Computed values

## a-Ga-Zn-O (cation ratio Ga:Zn = 1:2), Zn atom (with a share of the trapped electrons; neighbours O at 1.89 and 1.99 Å; nearest metal Zn at 2.41 Å; 4.13 Å from the defect) at interstitial H (charge -1; as a hydroxyl; nearest metals Ga at 2.4 Å, Ga at 2.6 Å, Zn at 2.6 Å, Zn at 2.8 Å and Zn at 3.0 Å)
HSE06 ΔSCF on r²SCAN geometries results
remark: not checked against measurements; a learned potential made the glass; metals trap two of the electrons, and in HSE06 such forms are almost never as stable as charge +1; without the cell's charged background, about 0.2 eV higher per unit of positive charge
Zn 2p XPS binding energy shift vs. the mean over Zn atoms in the defect-free film: 0.22 eV

## a free-standing (-111) film of 6 cation layers cut from monoclinic (P21/c) Hf0.5Zr0.5O2, Hf and Zr in alternate planes, bare, doped with 1 Ta for Hf and 1 N for O per 44 Å² cell, dopants in the second cation layer
r²SCAN+rVV10 results
remark: not checked against measurements
mean effective co-ordination number of tantalum: 6.8
average Ta–ligand distance in the first coordination shell: 2.066 angstrom
mean Ta Bader charge: 2.92 e
mean number of cations bound to N: 4
average N–ligand distance in the first coordination shell: 2.130 angstrom
mean N Bader charge: -1.63 e

## loss of one H atom from adsorbed CHCHCHCHCHCH to the W(110) surface, leaving CHCHCHCHCCH* and H*
RPBE//rev-vdW-DF2 results
reaction barrier measured from the adsorbed reactant: 0.15 eV

## GaP, Ga-site vacancy paired with Si replacing Ga (V_Ga–Si_Ga), ground-state structure at each charge state q
DFT-HSE06 results
remark: it may have changed its form; not checked against measurements
formation energy relative to the unstrained crystal at -2% biaxial strain in the (001) plane, most stable orientation, defect charge -1, Fermi energy at the valence band edge: -414 meV

## Mo (Im-3m), cleavage through a sheet of Re on Mo sites in the (100) plane, 2.52 Re per nm² or 1 per 4 primitive cells of the plane, neutral cell, cut between atomic planes 1.58 Å apart, with Re in the crystal before cleaving
DFT-r2SCAN results
remark: r2SCAN probably overstates the clean faces' magnetism
QTAIM atomic charge q(Re): -0.81 e
shortest Re-Mo interatomic distance: 2.727 angstrom
length increase ΔL perpendicular to the sheet: -0.01 angstrom

## h-BN, C replacing B paired with Al replacing B (C_B–Al_B), at the measured lattice, charge 0, spin 1/2, about C1 symmetry, nucleus: N with 1 C at 1.43 Å and 2 B at 1.45 to 1.49 Å, 1.43 Å from the atom with the most spin
DFT-HSE06 results
a_iso(¹⁴N): -4.67 MHz
dipolar hyperfine coupling T of ¹⁴N (A∥ = A_iso + 2T): 1.02 MHz
CQ(¹⁴N): 2.43 MHz
ηQ: 0.29
atomic spin population (Voronoi partitioning): 0.021 electrons
Ns↑ − Ns↓ in the atom's PAW sphere: -0.002 electrons

## hydroxylated (0001) surface of α-Al2O3 at a bridging OH coverage of 15.3 nm⁻², band of the bend of OH bonded to two Al and Ru (mixed with the bend of OH bonded to two Al; the highest in wavenumber of 3 such; one mode per cell) at the reacting site after the step O-H* + Ru(EtCp)2 → O-Ru(EtCp)* + EtCpH, simulation cell of 1.4 nm²
DFT-PBEsol results
remark: such values missed their lab check in r2SCAN+rVV10; the product may have lower forms
ω_harm: 1094 cm^-1

## AbC BcA-stacked ZrSSe/SnSe2 heterobilayer with ZrSSe on top, ordered S-Zr-Se from the bottom, site letters run upward, cations lowercase and anions uppercase, layers constrained to equal in-plane lattice constants
r²SCAN+rVV10 results
remark: not checked against measurements
ΔE_stack vs. AbC AbC: 14.15 meV per unit cell
vertical separation between the closest atomic planes of neighboring layers: 3.171 angstrom
electrostatic potential of the top vacuum region relative to the bottom one: -54.7 mV
rigid-layer shear mode frequency: 12.0 cm^-1
layer-breathing mode (LBM) frequency for rigid layers: 29.2 cm^-1
transferred electron density Δn (bottom layer → top layer): -0.82 ×10¹² cm⁻²